Calculated properties

r2SCAN+rVV10 gives a surface O atom (bonded to 2 Sn, and to In of the adsorbate; 0.7 Å below the adsorbate-free surface's top heavy atom) beside the adsorbed product of the step O-H* + InMe3 → O-InMe2* + CH4 on hydroxylated rutile SnO₂(110) with 4.7 terminal and 4.7 bridging OH per nm² (adsorption density 0.78 nm⁻²) (remark: the product may have lower forms) a shortest bond length O-Sn of 2.04 Å, a longest bond length O-Sn of 2.05 Å and a bond length O-In (to the adsorbate) of 2.17 Å.